DFT results

## non-crystalline InGaZnO₄ formed by cooling at 3 kelvin per picosecond, O atom (bonded to 2 In and 1 Ga; 3.42 Å from the defect) at an O vacancy (charge 0; the missing O was bonded to 1 In and 2 Ga; nearest metals Ga at 1.5 Å, Ga at 1.7 Å, In at 2.4 Å, In at 3.2 Å and Ga at 3.6 Å)
r²SCAN results
remark: such values missed their lab check; a learned potential made the glass
quadrupole coupling C_Q of ¹⁷O: -3.83 MHz
field-gradient asymmetry η: 0.86